With PET-OMat-S (machine-learned potential), we obtain for the (010) surface of LaPt2GeSi (Pmm2) (6.5 Å film) a surface energy per unit area of 0.97 J m⁻².